{"compound": "reconstructed clean β-Si3N4(0001) surface after adsorption of 5.3 Cl/nm²", "system": "periodic surface cell, 1.50 nm² in area", "method": "r2SCAN+rVV10", "remark": "a rebuilt layer, which a real surface needn't reach; from a provisional projection", "Cl-Si ICOHP (avg.), added Cl attached to 1 Si [eV]": -7.95, "mean ICOBI per Cl–Si bond, added Cl with 1 Si neighbours": 0.89}